Simulation summary

| compound | theory | remark | new Rh–N bond length in the first product [Å] | Rh-N Mayer BO (bond formed, product 1) | Hirshfeld charge q(Rh) in the first product [e] |
|---|---|---|---|---|---|
| protonolysis channel of the gas-phase RhF6 + HN(CH3)2 reaction leading to Rh(N(CH3)2)F5 + HF | ωB97X-D3(BJ) | spin-contaminated | 1.96 | 0.70 | 0.86 |